Calculated properties

cyclo[CH2CH2CH2CH2CH2] adsorbed on Mo(321)
functional: detailed balance with unit sticking on optB88-vdW//rev-vdW-DF2
remark: the same calculation in rev-vdW-DF2 missed its lab check on binding energies
log10 of the desorption rate constant in s⁻¹ (200 °C): 10.1
log10 of the desorption rate constant in s⁻¹ (300 °C): 11.2
log10 of the desorption rate constant in s⁻¹ (400 °C): 12.0